Calculated properties

1. solid C8H22Cl2N2Si3 (SMILES C[Si](C)(C)N1CCN([Si](C)(C)C)[Si]1(Cl)Cl), molecular crystal, space group Pbcn, 4 formula units per primitive cell: r2SCAN+rVV10//rev-vdW-DF2 (remark: the same calculation in rev-vdW-DF2 missed its lab check on differences between like compounds) static-lattice sublimation energy 107.1 kJ mol⁻¹, heat of sublimation at 298 K (approximated as static energy − 2RT) 102.1 kJ mol⁻¹
2. reaction of Rh(CH2CHCH2)(CO)2 with HCOOH to form Rh(HCOO)(CO)2 and CH3CHCH2 in the gas phase: PW6B95-D3(BJ)//ωB97X-D3(BJ) (remark: the same calculation in ωB97M-V missed its lab check on transition metals' reaction enthalpies) ΔH_r(T = 298 K) -3.1 kJ mol⁻¹